Ga3PAs2 in I-4m2, (100) surface, 4.0 Å film / HSE06@PBE / theoretical electronic band gap 2.26 eV
VNiSi in F-43m, neutral nickel on the silicon site, simulation box of 24 atoms / PBEsol (remark: doubtful) / mean density of states in a window of roughly ±0.4 eV centred on E<sub>F</sub> 0.767 states/eV per atom / spin polarisation of the electronic states near the Fermi level 34.16 %
TaNbCN in R3m, neutral nitrogen vacancy defect, simulation box of 28 atoms / r2SCAN / mean outward relaxation of the nearest neighbours around the defect -0.051 Å / largest displacement of a host atom 0.084 Å
HfWO<sub>4</sub> in Pc, fluorine at the oxygen position (site 4 of 4), 1-in-16 replacement / r2SCAN / lattice constant a 5.088 Å / cell length b 4.988 Å / unit cell dimension c 5.358 Å / mean dopant-site bond length (CN = 3) 2.235 Å / change in average atomic volume 0.979 %
Al<sub>7</sub>P<sub>3</sub>Sb<sub>3</sub>As in P1 / PBE / mean separation ⟨d⟩ between antimony and its 4 closest neighbors 2.663 Å
HfTiZr<sub>2</sub>O<sub>8</sub> in I-42m, neutral oxygen interstitial, 24-atom host supercell, chemical potentials taken from the elemental phases / PBE (remark: doubtful: it includes the strain energy of another functional's geometry) / formation energy E<sub>f</sub> 2.25 eV
HfSnMoS<sub>6</sub>, 2D slab / PBEsol / highest Gamma-point phonon wavenumber of the calculated cell 336.5 cm⁻¹
VSiC<sub>2</sub> in R3m, (11-20) surface, film 4.6 angstroms in thickness / LDA / work function φ 4.91 eV
TiTaC<sub>2</sub> in Pmmn, vanadium at the titanium position, 1-in-8 replacement / r2SCAN+SOC (remark: doubtful: it includes the strain energy of another functional's geometry) / substitution energy E<sub>sub</sub> 1.27 eV
ordered Ta<sub>0.5</sub>Nb<sub>0.5</sub>Mn<sub>2</sub> in F-43m, neutral niobium vacancy defect, simulation box of 24 atoms / PBEsol / mean density of states in a window of roughly ±0.4 eV centred on E<sub>F</sub> 1.392 states/eV per atom / highest spin moment of any atom 0.001 Bohr magnetons
ScInAl<sub>2</sub>N<sub>4</sub> in R-3m, (11-20) surface, film 4.6 angstroms in thickness / PBE / surface formation energy 2.30 J/m²
TaNb3N4 in Cm / PBEsol / mean density of states in a window of roughly ±0.4 eV centred on E<sub>F</sub> 0.144 states/eV per atom